Computed values

Crystal, System, Theory, Remark, Result
gas-phase reaction Ti(OiPr)4 + HF → TiF(OiPr)3 + iPrOH, -, transition-state theory on ωB97M-V//PBE0-D3(BJ), not checked against measurements; the reactants first form a complex; the barrier from the reactants' complex may be much higher, log10 of the pseudo-first-order rate constant in s⁻¹ at 100 Pa of co-reactant and 200 °C 4.8; log10 of the pseudo-first-order rate constant in s⁻¹ at 100 Pa of co-reactant and 300 °C 4.3; log10 of the pseudo-first-order rate constant in s⁻¹ at 100 Pa of co-reactant and 400 °C 4.0
gaseous RhF(NH2), name: amidofluororhodium, ωB97M-V//ωB97X-D3(BJ), not checked against measurements, vertical electron detachment energy of the anion 2.14 eV